Calculations on the reaction O-H* + Ru(EtCp)2 → O-Ru(EtCp)* + EtCpH (Ru(EtCp)2 = bis(ethylcyclopentadienyl)ruthenium) at a full inhibitor layer of bis(dimethylamino)dimethylsilane (bound by SiMe2(NMe2)2 + H* → SiC4H12N* + C2H7N; 2.1 per nm²), less one molecule per cell, on amorphous SiO2 with 4.1 OH/nm² (1.45 nm² cell, gas at 10 Pa) with transition-state theory on HSE06-D3(BJ)//r²SCAN+rVV10 (remark: not checked against measurements; one patch of a glass that a learned potential made; the reference layer relaxed to a lower form; the slab has a lower form; with estimated vibrations) yield a log10(net TOF / s⁻¹) at 150 °C, without competing reactions of -23.4, a log10(net TOF / s⁻¹) at 250 °C, without competing reactions of -18.7 and a log10(net TOF / s⁻¹) at 350 °C, without competing reactions of -15.7.